First-principles data

| Compound | Symmetry | Case | Method | Remark | Change in the work of rigid separation from the pure host value, per lanthanum atom [eV] | Ideal cleavage strength (rigid separation, estimated at the opening where the r2SCAN stress peaks) [GPa] | Relative change in peak traction compared with the pure crystal, estimated at the r2SCAN peak opening [%] |
|---|---|---|---|---|---|---|---|
| Al | Fm-3m | (111) cleavage through a layer of substitutional La on Al sites, Γ_La = 3.63 nm⁻² (1 per 4 primitive 2D cells), cell charge q = 0, cleaved between atomic planes spaced by 2.30 Å | RPBE on rescaled r2SCAN geometries | not checked against measurements; the guests by themselves already part the crystal | -0.27 | 7.01 | -35.2 |